Calculated properties

In5AsSb4 (R3m), +3% biaxial strain in the (0001) plane | r²SCAN | energy relative to the unstrained cell 17.04 meV/atom | mean in-plane stress, positive in tension 2.570 GPa
Co2Ir2NiAg (Amm2, no. 38), parallel magnetic moments | GGA-PBEsol | calculated band gap 0.00 eV